Simulation summary

Crystal, Case, Functional, Result
TS2 for cleavage of the Sc–N bond of the ScN model cluster Sc(OH)F(H2O)-NHSc(OH)2(H2O) by H3PO4 in water, "3 further explicit waters, etchant at 1 mol/L, a path on which the metal first binds the new group; at this point: Sc-N breaks and H transfer", B3LYP-D4/C-PCM, Sc–N distance to the leaving group 2.890 Å; imaginary frequency (absolute value) 164 1/cm
transition state of the gas-phase protolysis Sc(N(CH3)2)3 + N2H4 → Sc(N(CH3)2)2(NH2NH) + HN(CH3)2, singlet-state reaction, ωB97X-D3(BJ), bond-breaking Sc···N distance 2.17 Å; breaking-bond Sc-N MBO 0.55; bond-breaking H···N distance 1.25 Å; breaking-bond H-N MBO 0.52; distance between the Sc and N atoms of the bond being made 2.28 Å; Mayer bond index for the forming Sc-N bond 0.66